{"formula": "Ba3MoO6", "sg": "No. 225", "case": "gap: G0W0, wavelength: 450, height: 90", "xc": "MPB, on r²SCAN with the gap of G₀W₀@r²SCAN", "least pitch of two waveguides at 450 nm [nm]": 697}